With HSE06, we obtain for Sc₂ZrNiCu₂Ga₃ (Cm, no. 8) (remark: doubtful: it includes the strain energy of another functional's geometry) an energy relative to the Amm2 order of -1.638 meV/atom.